First-principles data

r2SCAN run on BaCa2Cu2Ge2 (barium calcium copper germanide) [R-3m] finished: absorption of a small sphere in water (400 to 700 nm) = 13 μm²/μm³, absorption of a small sphere in water (700 to 1350 nm) = 2.8 μm²/μm³
r2SCAN run on MgZnS2 (magnesium zinc sulfide) [I-42d] finished: elastic constant (C11) = 89.9 GPa, elastic constant (C12) = 57.3 GPa, elastic constant (C13) = 58.3 GPa, elastic constant (C33) = 87.1 GPa, elastic constant (C44) = 39.2 GPa, elastic constant (C66) = 36.7 GPa
r2SCAN run on YScPdCu [Amm2] finished: shear modulus = 24.4 GPa, Young's modulus = 67.0 GPa, Poisson ratio = 0.37, density = 6.27 g/cm³, hydrostatic bulk modulus = 84.9 GPa, universal anisotropy index = 0.47
r2SCAN run on LaPt2In [Amm2] finished: permittivity at 633 nm (ε1) = 0.98, permittivity at 633 nm (ε2) = 18
r2SCAN+rVV10 run on C8H10CuNS [R3] finished: elastic constant (C11) = 20.2 GPa, elastic constant (C12) = 7.5 GPa, elastic constant (C13) = 9.2 GPa, elastic constant (C33) = 16.1 GPa, elastic constant (C44) = 7.0 GPa, elastic constant (C14) = -2.6 GPa
r2SCAN run on YMg4Au intermetallic [P-62m] finished: resistivity times mean free path along worst axis = 26.5 ×10⁻¹⁶ Ω m²
r2SCAN+rVV10 run on C5H2Cl3N [P21/c] finished: mean electron effective mass = 3.10 m_e
r2SCAN+rVV10 run on C21H16N2O [Cc] finished: electrons per atom (filled shells, N 2p) = 3.6, band centre from the valence band top (filled shells, N 2p) = -6.39 eV
r2SCAN+rVV10 run on C26H34I2N6Ni [P-1] finished: electrons per atom (filled shells, N 2p) = 2.6, band centre from the valence band top (filled shells, N 2p) = -6.24 eV, electrons per atom (filled shells, H 1s) = 0.7, band centre from the valence band top (filled shells, H 1s) = -6.18 eV, electrons per atom (filled shells, Ni 3d) = 8.8, band centre from the valence band top (filled shells, Ni 3d) = -0.87 eV
r2SCAN run on ScGaGe [Cmmm] (remark: metallic, and in good metals electrons carry most of the heat) finished: bulk over shear modulus = 1.96, longitudinal sound speed = 4.96 km/s, transverse sound speed = 2.73 km/s, mean sound speed = 3.04 km/s, Debye temperature = 347 K, minimum lattice thermal conductivity = 0.85 W/(m K)
r2SCAN run on Li5BiSi2O8 [C2] finished: volume = 11.4 Å³/atom
r2SCAN+rVV10 run on RbYGeS4 [P21/m] finished: field gradient Vzz (Rb) = 2.58 ×10²¹ V/m², field gradient's asymmetry (Rb) = 0.13, quadrupole coupling size (Rb) = 8.33 MHz, highest NQR line (Rb) = 4.18 MHz, field gradient Vzz (Y) = 6.49 ×10²¹ V/m², field gradient's asymmetry (Y) = 0.97
r2SCAN run on NiIr2Ge3 (nickel iridium germanide) [R-3c] finished: permittivity at 633 nm (ε1) = -8.7, permittivity at 633 nm (ε2) = 17
HSE06 run on C14H18Cl2N2O2 [P-1] finished: calculated band gap = 4.30 eV
r2SCAN+rVV10 run on PoS2 [C2/m] finished: electron mass within layers = 0.40 m_e, electron density of states mass = 1.4 m_e, effective density of conduction states at 300 K = 4.2e+19 per cm³, distance to the next conduction band = 0.45 eV, hole mass = 0.35 m_e, hole mass within layers = 0.26 m_e
r2SCAN run on Y6C3Cl5 [C2/m] finished: reflectance (450 nm) = 18 %, reflectance (550 nm) = 22 %, reflectance (633 nm) = 24 %, reflectance (650 nm) = 24 %